Calculated properties

We ran DFT-PBEsol on Ti8Pt8Si7As in F-43m and found that its ΔHf is -0.94 eV per atom.
When SrBiSbO6 in P312, No. 149 is calculated with r2SCAN+rVV10, the ΔHf is -1.84 eV per atom.
When Ba6CaNi2W3O18 in P-3m1, No. 164 is calculated with r2SCAN+U, the ΔHf is -2.76 eV per atom.
When Cs2NaCrF6 (cesium sodium chromium fluoride) in R-3m, No. 166 is calculated with r2SCAN+U, the ΔHf is -3.14 eV per atom.
When Ba3Sr3Lu2Ir2O12 in R32 is calculated with DFT-r2SCAN, the ΔHf is -2.72 eV per atom.
We ran r2SCAN+rVV10 on Sn3(SO4)2(SeO4)4 in P-1, No. 2 and found that its ΔHf is -1.12 eV per atom.
When HgSnF6 in R-3 is calculated with r2SCAN+rVV10, the ΔHf is -2.33 eV per atom.
We ran DFT-r2SCAN on RbSiTe2 in Fmm2, No. 42 and found that its ΔHf is -0.61 eV per atom.
We ran DFT-r2SCAN on Rb3NbO4 in Pnma and found that its ΔHf is -2.36 eV per atom.
We ran r2SCAN+rVV10 on Ba2HoInSe5 (barium holmium indium selenide) in Cmc2_1, No. 36 and found that its ΔHf is -1.93 eV per atom.
We ran DFT-r2SCAN on Al4SnO8 (aluminum tin oxide) in C2/m, No. 12 and found that its ΔHf is -2.88 eV per atom.
When KGaSe2 (potassium gallium selenide) in I4/mcm, No. 140 is calculated with r2SCAN+rVV10, the ΔHf is -1.11 eV per atom.
When Sr2Ag2SeSF2 in R3m, No. 160 is calculated with r2SCAN+rVV10, the ΔHf is -2.22 eV per atom.
When Cu24Al7Sb (copper aluminum antimonide) in Amm2, No. 38 is calculated with DFT-r2SCAN, the ΔHf is -0.12 eV per atom.
We ran r2SCAN+D4 on GeAs2Te4 in R-3m, No. 166 and found that its ΔHf is 0.01 eV per atom.
When Y2Th4SnSe12 (yttrium thorium tin selenide) in C2/m, No. 12 is calculated with r2SCAN+rVV10, the ΔHf is -1.80 eV per atom.
When Co15OsAl15B (cobalt osmium aluminum boride) in Cm, No. 8 is calculated with DFT-r2SCAN, the ΔHf is -0.47 eV per atom.
We ran DFT-r2SCAN on half-Heusler HoPdSb and found that its ΔHf is -1.25 eV per atom.
When the Ba-Mg-In compound Ba6Mg20In3 in R-3m, No. 166 is calculated with DFT-r2SCAN, the ΔHf is -0.17 eV per atom.
We ran DFT-r2SCAN on K5Cu10Mg2Sb4Se2F7 in I4/mmm, No. 139 and found that its ΔHf is -1.47 eV per atom.
When the Ba-Pd-Au compound Ba6Pd3Au in P2_1/m, No. 11 is calculated with DFT-r2SCAN, the ΔHf is -0.52 eV per atom.
We ran r2SCAN+U on K2CoCr4O14·2H2O in P-1, No. 2 and found that its ΔHf is -1.62 eV per atom.
When AgFeO2 in Pna21 is calculated with DFT-r2SCAN, the ΔHf is -1.08 eV per atom.
We ran r2SCAN+rVV10 on Ba3H2Si2O6 in P-3m1, No. 164 and found that its ΔHf is -2.58 eV per atom.